Computed values

At the DD-RSH-CAM level, K incorporated on the Rb sublattice in NaO6RbTa2 (P4/mmm) (1 of 4 replaced) shows a calculated widest DOS gap near the Fermi level E_F of 4.262 eV and a calculated energy separation between the highest filled and lowest empty states of 4.262 eV. According to HSE12s, the (110) surface of Ra2TlTaO6 (Fm-3m) (12.0 Å film) has an electron affinity χ of 4.49 eV. At the PET-OMAD-S+D3(BJ) (machine-learned potential) level, InAl4PAs4 (Cm) shows a volume of 22.6 Å³ per atom. According to r²SCAN, a (100)-oriented surface of NiAg2Zn5 (I4/mmm) (10.0 Å slab) has an average nearest-neighbor distance of 2.526 Å, a film thickness (nucleus to nucleus) of 9.203 Å and a smallest interatomic separation of 2.381 Å. At the r²SCAN level, O-site Cl (Cl_O) (site 2 of 4) in potassium iodate (KIO3) (R3) (substituted fraction x = 1/24) (remark: doubtful: the k-mesh, or the interpolation on it, may be too coarse) shows an a-axis lattice constant of 12.86 Å, a c-axis lattice parameter of 7.967 Å, a d_avg (doped site to nearest atom) of 2.742 Å and a volumetric strain based on volume per atom of 4.658 %. According to PET-OMat-S (machine-learned potential), BaAu3Si (I4mm) has a lowest q = 0 optical phonon frequency ν_opt (minus sign if imaginary) of 28.86 1/cm. According to r²SCAN, Zn substituting for Al (site 1 of 2) in Rh5InAl4 (P4/mmm) (1 in 16) has a mean density of states in a window of roughly ±0.4 eV centred on E_F of 0.242 states/eV per atom. At the r²SCAN level, a neutral Zn-on-Be antisite in BaBe2ZnB2O6F2 (P-3) (42-atom cell) shows an average outward relaxation of the first-neighbor shell around the defect of 0.253 Å and a largest displacement of a host atom of 0.343 Å. According to PET-MAD-S 1.6 (machine-learned potential), Lu substituting for La in LaCo4B4 (P42/n) (1 in 4) has a ΔE_sub of -0.58 eV. According to r²SCAN, Mn7FeAl8 (Fd-3m) (distant dopant pair) (remark: doubtful) has a pairwise interaction energy ΔE_int (positive = repulsive) of -0.009 eV. At the HSE06 level, a (100)-oriented surface of Ti5Te (Cmmm) (4.0 Å slab) (remark: doubtful: it includes the strain energy of another functional's geometry) shows a γ_surf of 1.58 J m-2. At the PBEsol level, a neutral Zn-on-Ga antisite defect (Zn_Ga) in Zn2Ga3AlO8 (R-3m) (28 atoms per supercell) shows a total magnetic moment per cell of 0.998 Bohr magnetons and a maximum site-projected spin moment of 0.134 Bohr magnetons. According to r2SCAN+D3(BJ), a two-dimensional structure of SnPtS3Se (Cm) (2-layer slab) (remark: doubtful) has an ionization energy of 6.49 eV. At the LDA level, a (010)-oriented surface of ZrCuSn (Pnma) (6.5 Å slab) (remark: doubtful: it includes the strain energy of another functional's geometry) shows a γ_surf of 1.91 J m-2. According to r²SCAN, Pt3Te2 (R32) has a calculated band gap of 0.00 eV. According to r2SCAN+SOC, a (010)-oriented surface of Ba5Ca (Amm2) (4.3 Å slab) (remark: doubtful: the cells may differ in a second way, such as a distortion that only some of them made, so their differences needn't come from the stated change) has a mean density of states in a window of roughly ±0.2 eV centred on E_F of 2.312 states/eV per atom. At the BEEF-vdW level, In-site Hg (Hg_In) (site 4 of 4) in Ca2LaIn9 (P4/mmm) (substituted fraction x = 1/18) (remark: doubtful: it includes the strain energy of another functional's geometry) shows a ΔE_sub of 0.21 eV. According to PET-MAD-S 1.6 (machine-learned potential), the neutral Hf vacancy (V_Hf) in HfTi3Si4 (Pmc21) (32-atom supercell, elemental reference states) has a formation energy of 3.23 eV. At the HSE06 level, Ba3Ca (P4/mmm) (remark: doubtful) shows an average electron speed at the Fermi level of 2.235 10⁵ m/s. According to AM05+U, C15 GdNi2 has a mean density of states in a window of roughly ±0.4 eV centred on E_F of 0.637 states/eV per atom, a spin polarisation in the vicinity of the Fermi level of 14.77 % and a maximum site-projected spin moment of 6.962 Bohr magnetons. At the PBEsol level, a (010)-oriented surface of strontium tungstate (SrWO4) (P2/c) (17.3 Å slab) shows an electron affinity χ of 3.45 eV. At the SevenNet-l3i5 (machine-learned potential) level, La2YSb3O8I2 (I4mm) shows an arithmetic mean of the Voigt and Reuss shear moduli of 26.81 GPa, an E_VRH of 69.09 GPa, a max. Γ phonon freq. (computed cell) of 512.9 1/cm, a mixing energy relative to LaY2O4I and LaSb2O4I in the P4/mmm structure of -25.45 meV/atom, a Hill-averaged Poisson ratio of 0.288 and a longitudinal sound speed in the polycrystalline material of 3.869 km/s. At the rev-vdW-DF2 level, arsenic-site bromine in zinc-blende AlAs (F-43m, cubic) (1 of 27 replaced) (remark: doubtful) shows a ΔE_sub of 2.03 eV. According to r2SCAN+rVV10, Ti-site vanadium in TiPd2Zn (I4/mmm) (substituted fraction x = 1/8) has a spin polarisation in the vicinity of the Fermi level of 7.37 %, a total magnetic moment per cell of 2.094 Bohr magnetons and a maximum site-projected spin moment of 2.135 Bohr magnetons.